Computed values

With PBE, we obtain for Al3GaS6 (R3) (+2.25% uniaxial strain along [0001]) a calculated min. direct gap of 1.851 eV.